Simulation summary

A V_O (q = 0) center in rhombohedral WMn2ZnO6 (R3) was studied in r2SCAN, where its change of the net moment by a vacancy equals 0.00 μB.

Within r2SCAN+U, a neutral O vacancy in Fe2GeO5 (P-1) is found to have a change of the net moment by a vacancy of 0.00 μB.

Within r2SCAN, a V_O (q = 0) center in double perovskite RuLa2LiO6 is found to have a change of the net moment by a vacancy of 1.58 μB.

Within r2SCAN+rVV10, a V_Pt (q = 0) center in L12 CuPt3 is found to have a change of the net moment by a vacancy of 0.00 μB.

A V_Pd (q = 0) center in cubic Pd2ScSb (Fm-3m) was studied in r2SCAN, where its change of the net moment by a vacancy equals 0.00 μB.

A V_C (q = 0) center in rhombohedral ordered Hf0.25Ti0.75C (R-3m) was studied in r2SCAN, where its change of the net moment by a vacancy equals 0.00 μB.

Within r2SCAN, a V_C (q = 0) center in SnHf2C MAX phase is found to have a change of the net moment by a vacancy of 0.00 μB.

A V_Al (q = 0) center in orthorhombic Al2PtMg (Cmcm) was studied in r2SCAN, where its change of the net moment by a vacancy equals 0.00 μB.